crystal	space group	case	method	result
SrRu2GeAs	I4mm	(100) surface plane, 6.3 Å film	r2SCAN meta-GGA	mean nearest-neighbour distance 2.576 angstrom; slab thickness d between the centres of the outermost atoms 4.561 angstrom; shortest interatomic distance d_min 2.369 angstrom
Sr2Cu3Al6	P-62m	(10-10) surface plane, 6.7 Å film	r2SCAN meta-GGA	work function Φ 3.23 eV